Calculated properties

Calculations on O substituting for P neighboring Te substituting for P in 3C-GaP (charge +1, spin 1/2, about C1 symmetry, nucleus: P with 4 Ga at 2.34 to 2.36 Å, 2.36 Å from the atom with the most spin) with PBEsol on HSE06 geometries (remark: this charge is never the stable one; the isotropic part lacks core polarization; in a test radical the isotropic part was over 25% off the all-electron value) yield an isotropic hfcc a(³¹P) of 54.5 MHz and a ³¹P dipolar HFC A_dip (A∥ = A_iso + 2A_dip) of 11.7 MHz.

With DFT-HSE06, we obtain for N substituting for P neighboring interstitial H in ZB InP (charge 0, spin 1/2, about C3v symmetry, nucleus: P with 4 In at 2.55 to 2.56 Å, 6.34 Å from the atom with the most spin, mean of 3 alike) (remark: the isotropic part lacks core polarization) an isotropic hfcc a(³¹P) of 49.6 MHz and a ³¹P dipolar HFC A_dip (A∥ = A_iso + 2A_dip) of 4.95 MHz.